Simulation summary

crystal; symmetry; system; theory; remark; result; experiment
Ca4LiP3N6; Im-3m; -; r2SCAN; -; density of electronic states g(E) within roughly 0.4 eV on either side of the Fermi level 0.347 states/eV per atom; -
Cu2AgPS4; Pmn21; -; r2SCAN; -; volume 18.5 A^3/atom; -
SnPbGe2CSi3; Pm; -; PBEsol; -; maximum phonon frequency at Γ (simulation cell) 848.1 cm⁻¹; -
Sn2AuAg2; P3m1; pressurized to 3 GPa; PET-OMat-S (machine-learned potential); -; volume 21.9 A^3/atom; -
PbO2; Pnnm; at 3 GPa; PBEsol; -; "lattice parameter a 4.909 angstrom; b 4.960 angstrom; c-axis length 3.398 angstrom; ρ 9.601 g/cm^3; nearest-neighbor distance averaged over all atoms 2.155 angstrom; shortest Pb–neighbor distance in the first coordination shell 2.155 angstrom"; PbO2 (plattnerite, P42/mnm) at ambient pressure: density = 9.63 g/cm³ (calculated from X-ray cell)
GaIn5As3PSb2; P1; -; HSE06; -; ΔEf -0.29 eV atom⁻¹; -
Hg2STe; P-4m2; +2% biaxial strain in the (001) plane; PBEsol; without LO-TO splitting; highest phonon wavenumber at q = 0 (without LO–TO splitting) 205 cm⁻¹; -
BaCN2; R-3m; (0001)-plane biaxial strain: -0.5%; HSE06; -; out-of-plane strain ε⊥ for the (0001) orientation 0.404 %; -
Lu4Sr3O9; R3; -; PBEsol+D3(BJ); -; calculated band gap 3.30 eV; -
ScAlF6; Fm-3m; -; PBEsol; -; bulk modulus K 110 GPa; -
K2CsAsO4; I-42m; pressurized to 5 GPa; LDA; -; volume 17.1 A^3/atom; -
InAl2Se2S2; Cm; -; PBEsol; -; "density of electronic states g(E) within roughly 0.4 eV on either side of the Fermi level 0.210 states/eV per atom; shear modulus (VRH average) 34.63 GPa; E_VRH 86.82 GPa; maximum phonon frequency at Γ (simulation cell) 338.0 cm⁻¹; polycrystalline Poisson's ratio ν (Hill average) 0.254; isotropic aggregate VP 4.769 km s⁻¹"; -